{"compound": "Ca2RhPt3 intermetallic", "space_group": "R-3m, no. 166", "method": "PBEsol+DMFT", "computed band gap [eV]": 0.00}